First-principles data

| Formula | Space group | System | Method | Substitution energy E_sub [eV] |
|---|---|---|---|---|
| In3Al2PSb4 | Cm, No. 8 | gallium-for-indium substitution (site 2 of 3), 1 out of 9 | PBEsol | -0.13 |